Within PBEsol + transition-state theory with r2SCAN vibrations, OsSi (#221) (ideal stoichiometry) (remark: the same calculation in r2SCAN missed its lab check on diffusion in compounds; a lower path may exist) is found to have an Ea of the net-transport (non-tracer) diffusivity of Os at 300 °C of 5.04 eV, a base-10 logarithm of the net-transport diffusion coefficient of osmium, as distinct from its tracer value, in cm²/s at 100 °C of -68.8, a base-10 logarithm of the net-transport diffusion coefficient of osmium, as distinct from its tracer value, in cm²/s at 300 °C of -45.0 and a base-10 logarithm of the net-transport diffusion coefficient of osmium, as distinct from its tracer value, in cm²/s at 400 °C of -38.5.